Computed values

La-doped polar orthorhombic Hf0.5Zr0.5O2 (Pca2₁) with La on 6.25% of cation sites and charge-compensating vacancies on 1.56% of O sites, fully relaxed, single Hf15Zr15La2O63 SQS | GGA-PBEsol (remark: not checked against measurements) | polycrystalline bulk modulus in the Hill approximation: 198 GPa | Hill-averaged shear modulus: 97 GPa
orthorhombic Hf0.5Zr0.5O2 sandwiched between two TiN(111) electrodes, Ti atom (bonded to 3 N at 2.05 to 2.10 Å, 2 O at 2.27 to 2.32 Å and 1 Zr at 3.53 Å; in the electrode's outer plane that the polarization points towards) in a stack | LAK ΔSCF on r2SCAN geometries (remark: atoms' shifts narrowly missed their lab check; one small model of the interface; the stack's own moments are left out) | Ti 2p3/2 core-level binding energy referenced to EF and calibrated against one experimental peak: 454.48 eV | Ti 2p binding energy shift relative to the average peak position in the electrode interior: -0.51 eV
bare W(110), reaction Zr(NMe2)4 → C8H23N4Zr* + H* (by C-H scission; Zr(NMe2)4 = tetrakis(dimethylamido)zirconium) at a full inhibitor layer of aniline (bound by aniline → C6H6N* + ½ H2; 2.0 per nm²), less one molecule per cell,, 1.48 nm² cell, gas at 10 Pa | transition-state theory on optB88-vdW//r2SCAN+rVV10 (remark: not checked against measurements; from a constrained structure, not a true saddle; with estimated vibrations) | kB T² d ln k/dT for the reaction from the adsorbed state at 250 °C: 0.35 eV | base-10 logarithm of the unimolecular rate constant from the adsorbed state in s⁻¹ at 250 °C: 9.7 | decadic logarithm of the reverse reaction rate constant, k in s⁻¹, at 250 °C: -1.0 | log10 of the reactive sticking probability at 250 °C: 0.0
gaseous Co(acac)(C4H6), C4H6: butadiene, acac: acetylacetonato | PBE0-D3(BJ) (remark: a ground state's spin is unsure) | molecular dipole: 1.42 D | highest occupied molecular orbital eigenvalue, ε_HOMO: -5.73 eV | theoretical ΔE_HOMO-LUMO: 4.44 eV | vibrational zero-point energy: 526.6 kJ mol⁻¹ | standard absolute molar entropy, 298 K: 490 J/(mol K) | wavenumber of the strongest IR-active mode in the harmonic approximation: 1647 1/cm
gas-phase dipolar dissociation e⁻ + GeH2(C2H4) → GeH2⁻ + C2H4⁺ + e⁻ | r2SCAN-D4//ωB97X-D3(BJ) (remark: not checked against measurements) | thermodynamic threshold energy at 0 K: 9.88 eV
Ge(100) (2×1) dimer surface, one OH and one H per dimer, OH on the same-side atom of successive dimers, reaction O-H* + Ti(OiPr)4 → O-Ti(OiPr)3* + iPrOH (first ligand exchange), 1.28 nm² simulation cell | r2SCAN+rVV10 | ΔE_ZPE of adsorption, prior to reaction: 0.05 eV | change in zero-point energy from the separated reactants to the separated products: 0.05 eV
reaction 7/3 AlH3(N(CH3)3)(g) + 1/3 [CuI]3(g) → CuAl2(s) + 1/3 AlI3(g) + 7/3 N(CH3)3(g) + 7/2 H2(g) | RPBE//rev-vdW-DF2 (remark: this method missed its lab check, putting depositions too far uphill) | reaction energy without zero-point or thermal corrections: -1.48 eV | ΔG at 200 °C with each gas at 1 bar: -3.54 eV | ΔG at 300 °C with each gas at 1 bar: -3.94 eV | ΔG at 400 °C with each gas at 1 bar: -4.34 eV
Cu2O(100) with 5.6 bridging OH per nm² (a model of copper's native oxide), bis(ethylcyclopentadienyl)ruthenium adsorbed on a full inhibitor layer of ethanol (bound by EtOH + OH* → C2H5O* + H2O; 5.6 per nm²), less one molecule per cell,, 1.43 nm² cell, gas at 10 Pa | transition-state theory on optB88-vdW//r2SCAN+rVV10 (remark: not checked against measurements; with estimated vibrations) | log10(θ) at adsorption-desorption equilibrium for the intact molecule, 250 °C, reactions ignored: -6.6
BF3 on bare tetragonal rutile TiO2(110), coverage 0.87 per nm², reacted: split into BF2 (on O) and F (on Ti), 1 B-F bond opened | ωB97M-V//r2SCAN+rVV10 (remark: not checked against measurements; depends on the slab's thickness; other products may be lower) | reactive adsorption energy from the gas (negative if exothermic): -1.60 eV
solid-phase W2Cl10, P-1 molecular crystal, 1 f.u. per primitive unit cell, hypothetical packing using the Mo analogue as template | r2SCAN+rVV10//rev-vdW-DF2 (remark: the same calculation in rev-vdW-DF2 missed its lab check on differences between like compounds; melting and decomposition are ignored; the crystal's vibrations may need more k-points; the crystal's electronic state is unsure) | decimal logarithm of the saturated vapour pressure in Pa at 25 °C: -2.3 | decimal logarithm of the saturated vapour pressure in Pa at 75 °C: 0.2 | decimal logarithm of the saturated vapour pressure in Pa at 125 °C: 2.1 | decimal logarithm of the saturated vapour pressure in Pa at 175 °C: 3.5 | solid–vapour equilibrium temperature at 1 Torr: 399 K
NO adsorbed on H-terminated Si(100)-(2×1) with one H per dimer atom, associative (non-dissociative) adsorption at 0.85 nm⁻² | r2SCAN+rVV10 (remark: at best metastable, as a reacted form is lower in r2SCAN+rVV10) | minimum nonbonded N(ads)···Si(surf) distance: 3.11 Å | maximum change in N–O bond length upon adsorption: 0.003 Å
tetragonal polymorph of Hf0.25Zr0.75O2 (P42/nmc), fully relaxed, single Zr24Hf8O64 SQS | r2SCAN+rVV10 | cell volume per cation: 33.42 Å^3
amorphous mixed oxide of indium, gallium and zinc in the atomic proportions 4:2:3, Zn atom (bonded to 4 O; 3.22 Å from the defect) at an O vacancy holding two H (charge 0; as two H on metals; the missing O was bonded to 2 In and 2 Ga; nearest metals Ga at 1.7 Å, Ga at 2.2 Å, In at 2.4 Å, In at 2.4 Å and Zn at 3.6 Å) | LAK on r2SCAN geometries (remark: such values missed their lab check; a learned potential made the glass) | ⁶⁷Zn C_Q: 23.8 MHz
gas-phase dissociative ionization e⁻ + GaH(OiPr) → Ga(OiPr)⁺ + H + 2 e⁻ | PBE0-D3(BJ)//ωB97X-D3(BJ) (remark: not checked against measurements) | thermodynamic threshold energy at 0 K: 9.69 eV
free pair of neutral chlorine and selenium atoms, lowest-energy electronic solution found, classical scattering integral over the repulsive part of the pair potential, energy as ECM | scalar-relativistic CCSD(T) (remark: not checked against measurements) | elastic momentum-transfer cross section Qm at 100 eV: 3.79 Å² | elastic momentum-transfer cross section Qm at 300 eV: 2.22 Å² | elastic momentum-transfer cross section Qm at 1000 eV: 1.08 Å²
low-density a-InGaZnO4 (ρ = 4.75 g/cm³), Zn atom (bonded to 4 O at 1.99 to 2.13 Å), non-defective cell, melt-quench realization 7 | r²SCAN (remark: such values missed their lab check; a learned potential made the glass; the sign means little, as η is near 1) | ⁶⁷Zn C_Q: -15.3 MHz | η (EFG): 0.90